We ran scalar-relativistic LDA on an isolated pair of neutral Sb and Hf atoms (lowest electronic state found, relative to the separate atoms) (remark: not checked against measurements) and found that its interaction energy (0.9 Å apart) is 436.0 eV and its interaction energy (1 Å apart) is 276.6 eV.
We ran scalar-relativistic CCSD(T) on the Co–Ru pair (neutral atoms, isolated) (lowest-energy electronic solution found, vs. two non-interacting atoms) (remark: not checked against measurements) and found that its interaction energy (0.3 Å apart) is 7668.1 eV, its interaction energy (0.35 Å apart) is 5146.9 eV, its interaction energy (0.4 Å apart) is 3573.6 eV, its interaction energy (0.45 Å apart) is 2547.7 eV, its interaction energy (0.5 Å apart) is 1868.5 eV and its interaction energy (0.6 Å apart) is 1008.7 eV.
When the Zn–Tl pair (neutral atoms, isolated) (lowest-energy electronic solution found, vs. two non-interacting atoms) is calculated with scalar-relativistic PBE0 (remark: not checked against measurements; lacks spin-orbit coupling, which matters here), the interaction energy (1.1 Å apart) is 130.2 eV, the interaction energy (1.2 Å apart) is 83.01 eV, the interaction energy (1.3 Å apart) is 53.51 eV, the interaction energy (1.4 Å apart) is 34.91 eV, the interaction energy (1.5 Å apart) is 22.83 eV and the interaction energy (1.6 Å apart) is 14.93 eV.
When the Cd–I pair (neutral atoms, isolated) (lowest-energy electronic solution found, vs. two non-interacting atoms) is calculated with scalar-relativistic LDA (remark: not checked against measurements), the interaction energy (0.8 Å apart) is 713.6 eV, the interaction energy (0.9 Å apart) is 455.2 eV, the interaction energy (1 Å apart) is 288.2 eV, the interaction energy (1.1 Å apart) is 182.9 eV, the interaction energy (1.2 Å apart) is 117.1 eV and the interaction energy (1.3 Å apart) is 75.88 eV.
We ran scalar-relativistic Hartree-Fock on the Xe–Cs pair (neutral atoms, isolated) (lowest-energy electronic solution found, vs. two non-interacting atoms) (remark: not checked against measurements) and found that its interaction energy (0.35 Å apart) is 10525.1 eV, its interaction energy (0.4 Å apart) is 7330.3 eV, its interaction energy (0.45 Å apart) is 5261.0 eV, its interaction energy (0.5 Å apart) is 3858.9 eV, its interaction energy (0.6 Å apart) is 2144.4 eV and its interaction energy (0.7 Å apart) is 1315.2 eV.
We ran scalar-relativistic ωB97M-V on the Xe–Tl pair (neutral atoms, isolated) (lowest-energy electronic solution found, vs. two non-interacting atoms) (remark: not checked against measurements) and found that its interaction energy (0.4 Å apart) is 9229.1 eV, its interaction energy (0.45 Å apart) is 6487.0 eV, its interaction energy (0.5 Å apart) is 4720.1 eV, its interaction energy (0.6 Å apart) is 2655.7 eV, its interaction energy (0.7 Å apart) is 1550.0 eV and its interaction energy (0.8 Å apart) is 950.6 eV.
We ran scalar-relativistic Hartree-Fock on the Xe–Pt pair (neutral atoms, isolated) (lowest-energy electronic solution found, vs. two non-interacting atoms) (remark: not checked against measurements) and found that its interaction energy (0.9 Å apart) is 554.6 eV, its interaction energy (1 Å apart) is 353.8 eV and its interaction energy (1.1 Å apart) is 225.9 eV.
We ran scalar-relativistic r2SCAN on an isolated pair of neutral O and Se atoms (lowest electronic state found, relative to the separate atoms) (remark: not checked against measurements) and found that its interaction energy (0.45 Å apart) is 763.3 eV, its interaction energy (0.5 Å apart) is 560.3 eV, its interaction energy (0.6 Å apart) is 321.3 eV, its interaction energy (0.7 Å apart) is 193.6 eV, its interaction energy (0.8 Å apart) is 114.2 eV and its interaction energy (0.9 Å apart) is 64.33 eV.
We ran scalar-relativistic MP2 on the Y–Zr pair (neutral atoms, isolated) (lowest-energy electronic solution found, vs. two non-interacting atoms) (remark: not checked against measurements) and found that its interaction energy (0.3 Å apart) is 9667.2 eV, its interaction energy (0.5 Å apart) is 2355.7 eV, its interaction energy (0.6 Å apart) is 1289.3 eV, its interaction energy (0.7 Å apart) is 773.1 eV, its interaction energy (0.8 Å apart) is 487.8 eV and its interaction energy (0.9 Å apart) is 312.8 eV.
When an isolated pair of neutral Be and Cr atoms (lowest electronic state found, relative to the separate atoms) is calculated with scalar-relativistic PBE0 (remark: not checked against measurements), the interaction energy (0.3 Å apart) is 896.3 eV, the interaction energy (0.35 Å apart) is 612.9 eV, the interaction energy (0.4 Å apart) is 435.9 eV, the interaction energy (0.45 Å apart) is 320.9 eV, the interaction energy (0.5 Å apart) is 242.4 eV and the interaction energy (0.6 Å apart) is 143.1 eV.
We ran scalar-relativistic ωB97M-V on the He–Te pair (neutral atoms, isolated) (lowest-energy electronic solution found, vs. two non-interacting atoms) (remark: not checked against measurements) and found that its interaction energy (0.1 Å apart) is 6964.3 eV, its interaction energy (0.125 Å apart) is 4812.6 eV, its interaction energy (0.15 Å apart) is 3514.9 eV, its interaction energy (0.2 Å apart) is 2099.3 eV, its interaction energy (0.25 Å apart) is 1354.9 eV and its interaction energy (0.3 Å apart) is 905.7 eV.
When the Mo–Pd pair (neutral atoms, isolated) (lowest-energy electronic solution found, vs. two non-interacting atoms) is calculated with scalar-relativistic Hartree-Fock (remark: not checked against measurements), the interaction energy (0.7 Å apart) is 943.3 eV, the interaction energy (0.8 Å apart) is 550.6 eV, the interaction energy (0.9 Å apart) is 324.5 eV, the interaction energy (1 Å apart) is 196.4 eV, the interaction energy (1.1 Å apart) is 121.8 eV and the interaction energy (1.2 Å apart) is 76.88 eV.
We ran scalar-relativistic r2SCAN on the Ag–La pair (neutral atoms, isolated) (lowest-energy electronic solution found, vs. two non-interacting atoms) (remark: not checked against measurements; r2SCAN's free La atom has a configuration that isn't the lowest in CCSD(T)) and found that its interaction energy (1.8 Å apart) is 7.309 eV, its interaction energy (2 Å apart) is 2.362 eV, its interaction energy (2.2 Å apart) is 0.029 eV and its interaction energy (2.4 Å apart) is -1.149 eV.
When the Si–Zn pair (neutral atoms, isolated) (lowest-energy electronic solution found, vs. two non-interacting atoms) is calculated with scalar-relativistic Hartree-Fock (remark: not checked against measurements), the interaction energy (0.5 Å apart) is 821.1 eV, the interaction energy (0.6 Å apart) is 481.8 eV, the interaction energy (0.7 Å apart) is 280.7 eV, the interaction energy (0.8 Å apart) is 162.8 eV, the interaction energy (0.9 Å apart) is 98.37 eV and the interaction energy (1 Å apart) is 62.37 eV.
We ran scalar-relativistic ωB97M-V on the Co–Br pair (neutral atoms, isolated) (lowest-energy electronic solution found, vs. two non-interacting atoms) (remark: not checked against measurements) and found that its interaction energy (2 Å apart) is -2.677 eV.
We ran scalar-relativistic CCSD(T) on the Fe–W pair (neutral atoms, isolated) (lowest-energy electronic solution found, vs. two non-interacting atoms) (remark: not checked against measurements; lacks spin-orbit coupling, which matters here; less sure, as one determinant describes the pair poorly) and found that its interaction energy (1.1 Å apart) is 71.69 eV and its interaction energy (1.5 Å apart) is 5.219 eV.
We ran scalar-relativistic r2SCAN on the Br–Ta pair (neutral atoms, isolated) (lowest-energy electronic solution found, vs. two non-interacting atoms) (remark: not checked against measurements) and found that its interaction energy (0.35 Å apart) is 8737.5 eV, its interaction energy (0.4 Å apart) is 5954.2 eV, its interaction energy (0.45 Å apart) is 4195.1 eV, its interaction energy (0.5 Å apart) is 3014.3 eV, its interaction energy (0.6 Å apart) is 1577.9 eV and its interaction energy (0.7 Å apart) is 876.6 eV.
We ran scalar-relativistic MP2 on an isolated pair of neutral I and Os atoms (lowest electronic state found, relative to the separate atoms) (remark: not checked against measurements) and found that its interaction energy (0.5 Å apart) is 4305.1 eV, its interaction energy (0.6 Å apart) is 2392.3 eV, its interaction energy (0.7 Å apart) is 1381.3 eV, its interaction energy (0.8 Å apart) is 821.3 eV, its interaction energy (0.9 Å apart) is 509.3 eV and its interaction energy (1 Å apart) is 324.8 eV.
We ran scalar-relativistic PBE0 on the Sc–Au pair (neutral atoms, isolated) (lowest-energy electronic solution found, vs. two non-interacting atoms) (remark: not checked against measurements) and found that its interaction energy (2.2 Å apart) is -2.032 eV.
When the Cl–Hf pair (neutral atoms, isolated) (lowest-energy electronic solution found, vs. two non-interacting atoms) is calculated with scalar-relativistic ωB97M-V (remark: not checked against measurements; lacks spin-orbit coupling, which matters here), the interaction energy (1.6 Å apart) is 6.306 eV, the interaction energy (1.8 Å apart) is -0.927 eV and the interaction energy (2 Å apart) is -3.997 eV.
We ran scalar-relativistic CCSD(T) on the Mo–Xe pair (neutral atoms, isolated) (lowest-energy electronic solution found, vs. two non-interacting atoms) (remark: not checked against measurements; less sure, as one determinant describes the pair poorly) and found that its interaction energy (2.2 Å apart) is 3.288 eV.
When the Se–Ru pair (neutral atoms, isolated) (lowest-energy electronic solution found, vs. two non-interacting atoms) is calculated with scalar-relativistic Hartree-Fock (remark: not checked against measurements), the interaction energy (0.3 Å apart) is 9324.6 eV, the interaction energy (0.35 Å apart) is 6214.4 eV, the interaction energy (0.4 Å apart) is 4347.4 eV, the interaction energy (0.45 Å apart) is 3156.6 eV, the interaction energy (0.5 Å apart) is 2249.7 eV and the interaction energy (0.6 Å apart) is 1202.8 eV.
When an isolated pair of neutral Nb and Cd atoms (lowest electronic state found, relative to the separate atoms) is calculated with scalar-relativistic Hartree-Fock (remark: not checked against measurements), the interaction energy (0.7 Å apart) is 975.6 eV, the interaction energy (0.8 Å apart) is 575.5 eV, the interaction energy (0.9 Å apart) is 348.3 eV, the interaction energy (1 Å apart) is 219.2 eV, the interaction energy (1.1 Å apart) is 142.8 eV and the interaction energy (1.2 Å apart) is 95.57 eV.
We ran scalar-relativistic r2SCAN on the Mn–In pair (neutral atoms, isolated) (lowest-energy electronic solution found, vs. two non-interacting atoms) (remark: not checked against measurements) and found that its interaction energy (2.2 Å apart) is 0.146 eV, its interaction energy (2.4 Å apart) is -0.616 eV and its interaction energy (2.6 Å apart) is -0.956 eV.